{"formula": "SrZn₂AlSi(100)", "sg": "#107", "case": "thickness t = 6.4 Å", "xc": "HSE", "calculated bandgap energy [eV]": 0.00}